DFT results

gaseous VOF2, name: difluorooxovanadium by CCSD(T)//ωB97X-D3(BJ) (remark: not checked against measurements) → EA_v 1.58 eV, EA_adiab 2.06 eV, vertical detachment energy (VDE) of the anion 2.49 eV
gaseous RhI4, name: rhodium tetraiodide by B2GP-PLYP-D3(BJ)//ωB97X-D3(BJ) (remark: not checked against measurements; probably a little low, as the bonds to iodine come out too short) → EA_v 3.63 eV